First-principles data

Crystal	Symmetry	System	Functional	Remark	Result
NiTi	P-3	+2% equibiaxial strain in (0001)	PBEsol	-	electronic DOS in a window of about ±0.4 eV centered on the Fermi energy 1.243 states/eV per atom; elastic strain energy 5.382 meV per atom; mean biaxial stress (tension positive) 3.400 GPa
ScTiRu6B	P4/nmm	-	PBEsol	-	electronic DOS in a window of about ±0.4 eV centered on the Fermi energy 1.175 states/eV per atom; energy relative to the ordered F-43m structure -16.19 meV per atom
ZnO2 (zinc peroxide)	Pa-3	+2% uniaxial strain parallel to [110]	DD-PBE0	-	theoretical direct gap Eg,dir 5.045 eV; median energy of optical excitations 12.52 eV
Hf2Sn3S6Se4	P3m1	1 GPa	r2SCANh	-	theoretical E_gap 1.48 eV
Sr4CaZn	P4/mmm	-	r2SCAN	-	E_f -0.05 eV per atom
In4PAs2Sb	I-4	-	HSE06	-	theoretical E_gap 0.45 eV
ZrFe2In	P4/mmm	-	LDA	-	net magnetization 0.22 μB per atom
NaNbO3 (sodium niobate)	P4mm	-	PBEsol	doubtful	hole effective mass mh* harmonically averaged over directions 1.592 m_e
Sc2HfIn	P4/mmm	-	r2SCAN	-	second-order elastic constant C13 68.80 GPa; second-order elastic constant C33 93.65 GPa; second-order elastic constant C44 82.92 GPa; Hill-averaged Poisson ratio 0.254; polycrystalline P-wave velocity 4.479 km s⁻¹; transverse acoustic velocity vT in polycrystalline form 2.572 km s⁻¹
MgZn6S7	R3m	-	PET-OMat-S (machine-learned potential)	-	mean atomic volume 20.6 Å^3/atom
Cd2FeHgTe4	Pmm2	-	PBEsol	-	E_f -0.12 eV per atom
Pb3Sn2HgS6	C2/m	-	HSE06	-	theoretical direct gap Eg,dir 0.679 eV